First-principles data

According to r2SCAN, the bound P–vacancy pair, with the vacancy on the Si site, in IrSi (Pnma, #62) (phosphorus with 6 Ir and 2 Si in its coordination shell) has a closest P-Ir contact of 2.35 angstrom, a closest P-Si contact of 2.75 angstrom and a distance from P to the nearest ideal Si lattice site (vacant) of 0.01 angstrom.